Calculated properties

BaTiN2 [I-42d]; PBEsol; elastic constant C13: 81.48 GPa; elastic constant C33: 100.7 GPa; elastic constant C44: 35.36 GPa; Poisson's ratio (Hill average): 0.350; longitudinal speed of sound in a polycrystal: 5.256 km/s; transverse speed of sound in a polycrystal: 2.526 km/s
ScHfP$_{2}$ [P4/mmm]; HSE06; elastic constant C13: 37.67 GPa; elastic constant C33: 323.2 GPa; elastic constant C44: 65.70 GPa; Poisson's ratio (Hill average): 0.226; longitudinal speed of sound in a polycrystal: 6.147 km/s; transverse speed of sound in a polycrystal: 3.658 km/s
TiNbWAl [P4mm]; HSE06; elastic constant C13: 119.9 GPa; elastic constant C33: 249.4 GPa; elastic constant C44: 73.90 GPa; Poisson's ratio (Hill average): 0.315; longitudinal speed of sound in a polycrystal: 5.545 km/s; transverse speed of sound in a polycrystal: 2.884 km/s
Ba$_{3}$Ga$_{2}$O$_{6}$ [I4/mmm]; LDA; elastic constant C13: 68.25 GPa; elastic constant C33: 202.7 GPa; elastic constant C44: 47.12 GPa; Poisson's ratio (Hill average): 0.309; longitudinal speed of sound in a polycrystal: 5.330 km/s; transverse speed of sound in a polycrystal: 2.800 km/s
Si$_{5}$Sn [P3m1]; HSE06; elastic constant C13: 38.05 GPa; elastic constant C33: 182.5 GPa; elastic constant C44: 51.40 GPa; Poisson's ratio (Hill average): 0.222; Vickers hardness (empirical estimate): 8.686 GPa; longitudinal speed of sound in a polycrystal: 7.069 km/s
ordered AlAs$_{0.4}$Sb$_{0.6}$ [I$\bar{4}$m2]; PBEsol; elastic constant C13: 45.40 GPa; elastic constant C33: 86.89 GPa; elastic constant C44: 40.66 GPa; Poisson's ratio (Hill average): 0.273; Vickers hardness (empirical estimate): 4.848 GPa; longitudinal speed of sound in a polycrystal: 5.026 km/s
HfPt$_{2}$S$_{6}$ [R$\bar{3}$]; rev-vdW-DF2; elastic constant C13: 21.00 GPa; elastic constant C33: 32.24 GPa; elastic constant C44: 13.21 GPa; Poisson's ratio (Hill average): 0.273
ordered Hf$_{0.5}$Ti$_{0.5}$Zn [P4mm]; PBEsol; elastic constant C13: 94.63 GPa; elastic constant C33: 160.8 GPa; elastic constant C44: 83.24 GPa; Poisson's ratio (Hill average): 0.286; longitudinal speed of sound in a polycrystal: 4.554 km/s; transverse speed of sound in a polycrystal: 2.495 km/s